{"formula": "Y2VAsO8", "sg": "I-4m2", "xc": "r²SCAN", "effective mass of electrons [m₀]": 2.16}
{"formula": "orthorhombic Mg5CdTe2SSe3", "sg": "Pmm2, no. 25", "xc": "r²SCAN", "effective mass of electrons [m₀]": 0.27}
{"formula": "monoclinic NiC2N2SeS", "sg": "Cm, no. 8", "xc": "optB88-vdW", "remark": "doubtful", "effective mass of electrons [m₀]": 1.37}
{"formula": "Ga2Al3P3Sb2", "sg": "R3m", "xc": "HSE", "effective mass of electrons [m₀]": 0.15}
{"formula": "rhombohedral Ga4TeSeS2", "sg": "R3m, no. 160", "xc": "r2SCAN+D3(BJ)", "effective mass of electrons [m₀]": 0.19}
{"formula": "tetragonal RbAuS2", "sg": "P4/mbm, no. 127", "xc": "GGA-PBEsol", "effective mass of electrons [m₀]": 0.63}
{"formula": "KAlS3", "sg": "Cmc21", "xc": "GGA-PBEsol", "effective mass of electrons [m₀]": 0.41}
{"formula": "tetragonal K2AgOBr", "sg": "P4/mmm, no. 123", "xc": "GGA-PBEsol", "effective mass of electrons [m₀]": 0.34}
{"formula": "monoclinic MgIn2Se2Te2", "sg": "C2, no. 5", "xc": "r²SCAN", "effective mass of electrons [m₀]": 0.19}
{"formula": "orthorhombic SrPbO2", "sg": "Pmc2_1, no. 26", "xc": "r2SCAN+rVV10", "effective mass of electrons [m₀]": 0.36}
{"formula": "trigonal SrAlSnH", "sg": "P3m1, no. 156", "xc": "PBEsol+D3(BJ)", "effective mass of electrons [m₀]": 0.32}
{"formula": "orthorhombic B4PAsSb2", "sg": "Pmm2, no. 25", "xc": "r²SCAN", "effective mass of electrons [m₀]": 0.33}
{"formula": "trigonal SnSi5C6", "sg": "P3m1, no. 156", "xc": "GGA-PBEsol", "effective mass of electrons [m₀]": 0.44}
{"formula": "rhombohedral Al4PAs2Sb", "sg": "R3m, no. 160", "xc": "DFT-LDA", "effective mass of electrons [m₀]": 0.33}
{"formula": "monoclinic Cd3Zn3S2Se4", "sg": "Cm, no. 8", "xc": "r²SCAN", "effective mass of electrons [m₀]": 0.13}
{"formula": "orthorhombic CdZn4SeTe4", "sg": "Imm2, no. 44", "xc": "r²SCAN", "effective mass of electrons [m₀]": 0.11}